Calculated properties

| formula | symmetry | case | method | result |
|---|---|---|---|---|
| Si3P4 | P63/m | under 2 GPa pressure | PBE | mean atomic volume 21.2 Å3/atom |
| TiNbSi4 | F222 | - | LDA (VWN) | density of states N(E) averaged over approximately E_F ± 0.2 eV 0.253 states/eV per atom |